{"compound": "SnO2 (P42/mnm) at a substitutional Bi doping level of 5.7×10²⁰/cm³ (2.08% of Sn positions)", "system": "periodic array of neutral dopants, at the undoped r2SCAN lattice, no spin-orbit coupling", "method": "TASK on r2SCAN geometries", "remark": "not checked against measurements", "theoretical mean energy of the minority-spin Bi s level in the gap (above the valence band edge) [eV]": 2.16, "theoretical bottom of the minority-spin Bi s level in the gap (above the valence band edge) [eV]": 1.97, "theoretical top of the minority-spin Bi s level in the gap (above the valence band edge) [eV]": 2.20, "filling of the minority-spin Bi s level in the gap [%]": 0.0, "share on Bi of the minority-spin Bi s level in the gap [%]": 31}